Simulation summary

Formula; Symmetry; Case; Method; Remark; Result
Nb2VCr2N5; P1, #1; P1 atomic arrangement; GAM; doubtful: it includes the strain energy of another functional's geometry; energy relative to the C2/m order 24.14 meV/atom
SnPb3Se2Te2; P4/mmm, #123; uniaxial strain ε = +1.5% along [110]; BLYP; -; "energy relative to the unstrained cell 2.111 meV/atom; uniaxial stress, positive in tension 1.209 GPa"
Sn2NaAs2; R-3m, #166; -; DFT (LDA); -; density of states within about 0.2 eV of the Fermi level 0.336 states/eV per atom
Y2TeS; R-3m, #166; -; PET-MAD-S 1.6 (machine-learned potential); -; bulk modulus 71 GPa